DFT results

r²SCAN+rVV10 predicts that Ru_2/α-Al<sub>2</sub>O<sub>3</sub>(0001) (clean surface) (most stable configuration found, no reaction with the surface) (remark: this method missed its lab check; the flat form isn't level) has an island binding energy per atom with respect to well-separated adatoms (> 0 if bound) of 1.20 eV, a detachment energy of one atom to an isolated adatom of 2.40 eV, an energy per metal atom referenced to the bulk phase of the metal of 3.63 eV and a cohesive energy per atom of the adsorbed cluster, including its bonding to the surface, vs. free atoms (positive = bound) of 3.04 eV.